TASK gives near-interfacial V_In defect containing 2 added H atoms, a-HfO₂ on a-In₂O₃ (0.8 Å into the a-In₂O₃ from interface 1) (remark: one site in one model; a metastable level in HSE06; the glass itself may hold the carrier; the same calculation in HSE06 missed its lab check) a (0/-1) charge transition level above the a-In₂O₃ VBM of 0.15 eV.